Simulation summary

Q: What does HSE06 hybrid DFT give for HoN [Fm-3m]?
A: The carrier concentration n = p in the undoped material at 600 K is 9.6e+15 per cm³ and the carrier concentration n = p in the undoped material at 900 K is 3.3e+17 per cm³.

Task: estimate the r²SCAN+U result for BaCo2(PO4)2 [#14].
Answer: average on-site force constant of Ba 78 N/m, average on-site force constant of Co 198 N/m, average on-site force constant of P 1008 N/m and average on-site force constant of O 333 N/m

Q: What does r2SCAN meta-GGA give for CuAlGeS4 [#82]?
A: The optical dielectric constant is 6.53, the ionic permittivity is 2.23, the refractive index (RI) is 2.56, the birefringence is 0.096, the sub-bandgap reflectance is 0.191 and the optical polarizability is 21.8 Å³ per formula unit.

Q: What does r²SCAN + spin-orbit coupling give for holes in Ba2HfSe4 [#139] (remark: The undoped crystal's own electrons and holes change the coefficient by 10 μV/K or more up to 10¹⁸ per cm³ at 600 K and up to 10¹⁹ at 900 K, and the second set's often at heavier doping and lower temperature too. Those values, of which some even have their sign reversed, hang on the gap, and on giving electrons and holes the same relaxation time. r2SCAN usually makes a gap too narrow. HSE06 gives these bands a gap of 1.12 eV)?
A: The Seebeck coefficient S at T = 900 K and doping concentration 1e+18 cm⁻³ is -183 uV/K, the Seebeck coefficient S at T = 900 K and doping concentration 1e+19 cm⁻³ is 463 uV/K, the Seebeck coefficient S at T = 900 K and doping concentration 1e+20 cm⁻³ is 361 uV/K and the Seebeck coefficient S at T = 900 K and doping concentration 1e+21 cm⁻³ is 174 uV/K.